At the DFT (PBE) level, HfZr3O8 (space group P-4m2) (remark: doubtful) shows a hole conductivity effective mass (directional harmonic mean) of 1.601 m₀.
At the PBE+D3 level, CsH2SbO4 (space group P21) (ε_biax = -0.75% in the (001) plane) (remark: doubtful) shows a hole conductivity effective mass (directional harmonic mean) of 8.841 m₀.
At the DFT (PBEsol) level, ordered Ta1.5Nb0.5O5 (space group Amm2) (ε_biax = -3.6% in the (001) plane) (remark: doubtful) shows a hole conductivity effective mass (directional harmonic mean) of 2.010 m₀.
At the DFT (PBE) level, In2Ga3P2As3 (space group Cm) shows a hole conductivity effective mass (directional harmonic mean) of 0.101 m₀.
According to revPBE, ordered SrHf0.5Ti0.5O3 (space group Amm2) (ε_biax = -1% in the (001) plane) (remark: doubtful) has a hole conductivity effective mass (directional harmonic mean) of 1.415 m₀.
At the DFT (PBEsol) level, Mg4GeSiO8 (space group P3m1) (-0.8% uniaxial strain along [0001]) shows a hole conductivity effective mass (directional harmonic mean) of 3.447 m₀, an energy difference ΔE with respect to the unstrained lattice of 0.701 meV/atom and a σ_uniaxial (tensile > 0) of -2.395 GPa.
According to DFT (r2SCAN), ordered AuCl0.5Br0.5 (space group P3m1) (remark: doubtful: the gap is so narrow that the bands may be inverted) has a hole conductivity effective mass (directional harmonic mean) of 1.349 m₀.
According to DFT (r2SCAN), LiPSe2 (space group Cc) (on the lattice of LiAsSe2) (remark: doubtful) has a hole conductivity effective mass (directional harmonic mean) of 0.620 m₀.
At the DFT (r2SCAN) level, ordered Zr0.25Ti0.75O2 (space group P-4m2) (remark: doubtful) shows a hole conductivity effective mass (directional harmonic mean) of 2.232 m₀.
According to WC, LiNbS3 (lithium niobium sulfide) (space group R-3) has a hole conductivity effective mass (directional harmonic mean) of 0.796 m₀.
At the DFT (PBEsol) level, Hg2B2O5 (space group P-1) (fixed Cd2B2O5 cell) shows a hole conductivity effective mass (directional harmonic mean) of 3.164 m₀.
According to r2SCAN+D3(BJ), Sc2InN3 (space group P-3m1) (+2% biaxial strain in the (10-10) plane, other dimensions held) has a hole conductivity effective mass (directional harmonic mean) of 0.444 m₀.